{"formula": "W(110) with 0.9×10¹⁴ cm⁻² Cl adsorbed on the terrace", "case": "etch step *WO + *Cl → WOCl(g) (the W is an adatom, and takes Cl from the terrace), 1.13 nm² surface cell", "xc": "r²SCAN+rVV10", "remark": "not checked against measurements", "reaction energy with the adsorbed products as the final state [eV]": 0.86, "reaction energy to the adsorbed product in its most stable configuration found [eV]": -0.57}
{"formula": "c-Si", "case": "Mn_i, charge +2, spin 5/2, about Td symmetry, nucleus: Si with 4 Si at 2.36 to 2.43 Å and 1 Mn at 2.77 Å, 2.77 Å from the atom with the most spin, mean of 6 alike", "xc": "DD-PBE0 on HSE06 geometries", "Voronoi atomic spin population ρ [electrons]": 0.048}
{"formula": "a-InGaZnO4 (low density, 5.53 g/cc)", "case": "O atom (neighbours Ga at 1.86 Å (which has 4 O), Zn at 1.95 Å (4 O), In at 2.19 Å (5 O); H at 1.76 Å; 1.76 Å from the defect) with the most spin in its sphere at an O vacancy holding two H (charge +1; as two H on metals; the missing O was bonded to 2 In, 1 Ga and 1 Zn; nearest metals Ga at 1.7 Å, Zn at 2.0 Å, In at 2.6 Å, In at 2.9 Å and Ga at 3.1 Å)", "xc": "HSE06 on r²SCAN geometries", "remark": "a learned potential made the glass; the structure isn't a minimum in HSE06; this form is never the stable one in HSE06", "contact hyperfine parameter for O-17 [MHz]": -111, "¹⁷O hyperfine coupling A_xx (smallest-magnitude principal value) [MHz]": -61.0, "principal ¹⁷O hyperfine coupling constant of intermediate magnitude [MHz]": -62.0, "largest-magnitude principal value of the ¹⁷O hyperfine tensor [MHz]": -208}
{"formula": "N on O's site in amorphous In-Ga-Zn oxide (In:Ga:Zn = 10:1:1)", "xc": "HISS", "remark": "a learned potential made the glass; not checked against measurements, and a related check on crystals missed; a single hole may be bound too weakly", "standard deviation over sites of the effective correlation energy U [eV]": 0.60}
{"formula": "TiN", "sg": "Fm-3m, no. 225", "case": "tensile loading in the [111] direction, uniaxial stress state", "xc": "DFT-r2SCAN", "remark": "past the first instability in r2SCAN", "transverse strain perpendicular to the loading direction and to [1-10] at 47.5% tensile strain [%]": -4.5}
{"formula": "gas-phase abstraction reaction of H atoms with SiHF3 to give SiF3 and H2", "xc": "transition-state theory with Eckart tunneling on CCSD(T)//ωB97X-D3(BJ)", "remark": "this method's rates of abstraction were about tenfold off measurements", "log₁₀ of the second-order rate constant (cm³ molecule⁻¹ s⁻¹) in the infinite-pressure limit at 100 °C": -15.3, "log₁₀ of the second-order rate constant (cm³ molecule⁻¹ s⁻¹) in the infinite-pressure limit at 200 °C": -14.3, "log₁₀ of the second-order rate constant (cm³ molecule⁻¹ s⁻¹) in the infinite-pressure limit at 300 °C": -13.6, "log₁₀ of the second-order rate constant (cm³ molecule⁻¹ s⁻¹) in the infinite-pressure limit at 400 °C": -13.0}
{"formula": "amorphous SiO2 with 4.1 × 10¹⁴ F atoms/cm²", "case": "etch step (*O)SiF3 + CF2(g) → SiF3-CF2-*O (CF2 inserting into the Si-O back bond; once the site has reacted with 1 HF), at a site with one Si that starts bonded to F at 1.56, F at 1.57, F at 1.57 and O at 1.61 Å, whose 1.61 Å bond breaks, 1.45 nm² cell", "xc": "r²SCAN+rVV10", "remark": "one patch of a glass that a learned potential made; one site of one small amorphous model; the surface is metastable, as it has a lower form; charges from the smooth valence density", "total QTAIM charge of the gas-derived atoms at the transition state [e]": -0.10, "total Bader charge of the gas-derived atoms in the adsorbed product state [e]": -0.12}
{"formula": "TiSi2", "sg": "Fddd, no. 70", "case": "isolated 0.64 nm thick (001) slab, axes chosen so that a < b < c, 3-atomic-layer slab, ordered hydrogen overlayer on the upper surface, coverage 5.1 atoms nm⁻², 300 K, current in the [1-10] direction", "xc": "DFT-r2SCAN", "remark": "not checked against measurements", "ballistic electrical conductance per unit transverse length [G₀/nm]": 2.91, "Sharvin conductance per unit area [×10¹⁵ S/m²]": 0.353, "ballistic conductance per unit area relative to bulk": 0.567, "σ/σ_bulk in the constant relaxation time approximation with τ = τ_bulk": 0.307, "G_bal/G_bal,clean along the same crystal direction": 0.711}
{"formula": "Hf0.5Zr0.5O2/SiO2 on Si(001)", "case": "model's 2 O atoms bonded to two Zr and one Si in the amorphous Hf0.5Zr0.5O2 in a stack", "xc": "PBEsol on HSE06 geometries", "remark": "atoms' shifts narrowly missed their lab check; one small model of the interface; includes this model's interface dipole", "site-averaged O 1s core-level binding-energy shift (initial-state approximation, referenced to the mean inside the amorphous SiO2 layer on the upper face of the channel) [eV]": 0.31, "minimum initial-state O 1s core-level shift relative to the mean binding energy inside the amorphous SiO2 on the top surface of the channel [eV]": 0.27, "maximum initial-state O 1s core-level shift relative to the mean line inside the amorphous SiO2 on the upper face of the channel [eV]": 0.34}
{"formula": "gas-phase dissociation BH(OEt)⁻ → BH⁻ + OEt", "xc": "ωB97M-V//ωB97X-D3(BJ)", "remark": "not checked against measurements; a structure keeps a stray imaginary mode", "ΔE of dissociation at 0 K [eV]": 5.00}
{"formula": "tetragonal (P42/nmc) Hf0.5Zr0.5O2 doped with 6.25 at.% Ti (cation basis)", "case": "polar-phase (001) in-plane lattice, ε_∥ = -1%, this phase in its lowest-energy epitaxial orientation, single quasirandom Hf15Zr15Ti2O64 supercell", "xc": "r²SCAN+rVV10", "ECN(Ti)": 4.6, "average bond length of Ti [Å]": 1.907, "ECN(Hf)": 6.4, "average bond length of Hf [Å]": 2.117, "ECN(Zr)": 6.7, "average bond length of Zr [Å]": 2.142}
{"formula": "Hf0.5Zr0.5O2:(V,N) in the polar Pca2₁ phase, 6.25% cation-site V and 3.12% anion-site N", "case": "zero stress, single Hf15Zr15V2O62N2 SQS, single domain, axis 1 ∥ long axis, axis 3 ∥ P (fluorite reference)", "xc": "DFT-r2SCAN", "remark": "not checked against measurements; functionals disagree widely", "piezoelectric modulus d33 [pm/V]": -1.5, "effective piezoelectric coefficient d33,f of a clamped film along c [pm/V]": -4.11}
{"formula": "pristine Cu(111)", "case": "surface Cu atom (bonded to 9 Cu, and to Mo of the adsorbate; 0.2 Å below the adsorbate-free surface's top heavy atom) beside intact adsorbed MoCl5, θ = 1.14 nm⁻²", "xc": "r²SCAN+rVV10", "Cu-Cu bond length (min) [Å]": 2.40, "largest bonded Cu–Cu distance [Å]": 2.56, "r(Cu_surf–Mo_ads) [Å]": 2.61}
{"formula": "the reaction Ru(CO)4* → Ru(CO)3* + CO* on Al-terminated RuAl(100)", "xc": "r²SCAN+rVV10//rev-vdW-DF2", "remark": "the same calculation in rev-vdW-DF2 missed its lab check; it probably has a faster way to split", "intrinsic activation energy of the surface step, from the adsorbed reactant [eV]": 0.00, "E_TS − E(gas-phase reactant) [eV]": -3.14}
{"formula": "CO on fluorinated cubic bixbyite Y2O3(111) with F_br at 3.1 nm⁻²", "case": "molecular adsorbate, areal density 0.52 nm⁻²", "xc": "ωB97M-V//r²SCAN+rVV10", "remark": "not checked against measurements", "adsorption energy (negative if bound) [eV]": -0.39}
{"formula": "scandium-doped ZrO2 in the polar Pca2_1 phase, Sc on 6.25% of cation sites with compensating V_O on 1.56% of O sites", "case": "-2% biaxially strained (001) film, disorder represented by a single Zr30Sc2O63 SQS, concerted polarization flip along the tetragonal pathway", "xc": "r²SCAN+rVV10", "V/N_cation at the transition state [Å^3]": 32.95, "calculated energy band gap (at the transition state) [eV]": 4.23}
{"formula": "reaction Ti(CH3C(CH2)CH3)CpCl2* → TiCpCl2* + CH3C(CH2)CH3* on Al-terminated γ-TiAl(110)", "xc": "r²SCAN+rVV10//rev-vdW-DF2", "remark": "this method puts whole depositions too far uphill; the energy of spin polarization is rev-vdW-DF2's; the slab's lower magnetic state isn't used", "Δ_rE for separately adsorbed species [eV]": -1.00}
{"formula": "free-standing rutile (P42/mnm) TiO2(110) slab with 4 cation layers", "case": "zero adsorbate coverage", "xc": "r²SCAN+rVV10", "remark": "not checked against measurements", "surface formation energy (mean of both faces) [J m⁻²]": 0.83, "magnitude of the vacuum-level step across the film [eV]": 0.00}
{"formula": "dissociation of CNC(CH2)NC* into CH2CNC* and CN* on the Ru(0001) surface precovered with CN at 3.9 nm⁻²", "case": "surface cell area 1.02 nm²", "xc": "rev-vdW-DF2", "remark": "this method missed its lab check on clean surfaces' barriers", "ΔΔE_TS (covered − clean, each vs. gas phase) [eV]": 0.65}
{"formula": "gas-phase reaction TaOF3 → TaOF2 + F", "xc": "a collision-limit estimate on PBE0-D3(BJ)", "remark": "not checked against measurements", "log10 of the upper-bound first-order rate constant (s⁻¹) in the high-pressure limit at 200 °C": -49.9, "log10 of the upper-bound first-order rate constant (s⁻¹) in the high-pressure limit at 300 °C": -38.1, "log10 of the upper-bound first-order rate constant (s⁻¹) in the high-pressure limit at 400 °C": -29.8}
{"formula": "reaction SiCl4* → SiCl3* + Cl* on Si-terminated PtSi(011) (axes b < a < c) precovered with 15.8 Si per nm²", "case": "surface cell area 1.58 nm²", "xc": "RPBE//rev-vdW-DF2", "remark": "the search may have missed a lower arrangement of the layer", "E_TS − E(gas-phase reactant) [eV]": 1.19, "ΔΔE_TS (covered − clean, each vs. gas phase) [eV]": 0.16}
{"formula": "Ti4P3", "sg": "I-43d, no. 220", "case": "cell and coordinates from the r²SCAN meta-GGA", "xc": "LAK + Boltzmann transport with a constant mean free path", "remark": "not checked against measurements", "orbital magnetoresistance with the field perpendicular to the current (three-axis average, field × mean free path = 100 T nm) [%]": 1.7, "orbital magnetoresistance with the field perpendicular to the current (three-axis average, field × mean free path = 1000 T nm) [%]": 37, "relative resistivity change from orbital motion in a longitudinal magnetic field, averaged over three axes at Bℓ = 100 T nm [%]": 1.1, "relative resistivity change from orbital motion in a longitudinal magnetic field, averaged over three axes at Bℓ = 1000 T nm [%]": 23}
{"formula": "InF3(01-12)", "case": "reaction In* + F* + SiH4(g) → InH* + SiH3F(g) at a top In atom (originally bonded to 6 F), 1.17 nm² cell", "xc": "ωB97M-V//r²SCAN+rVV10", "remark": "not checked against measurements; a state may be metastable", "ligand uptake energy (negative = exothermic) [eV]": 0.16}
{"formula": "amorphous multicomponent oxide with In, Ga and Zn cations in a mole ratio of 1:1:4", "case": "O atom (bonded to 3 In and 1 Zn; 3.44 Å from the defect) at interstitial H (charge -1; as a hydroxyl; nearest metals In at 2.4 Å, Zn at 2.5 Å, In at 2.6 Å, Zn at 2.6 Å and Ga at 3.5 Å)", "xc": "LAK on r²SCAN geometries", "remark": "such values missed their lab check; a learned potential made the glass; it may ionize in a larger cell; metals trap two of the electrons, and in HSE06 such forms are almost never as stable as charge +1", "C_Q(¹⁷O) [MHz]": 1.76}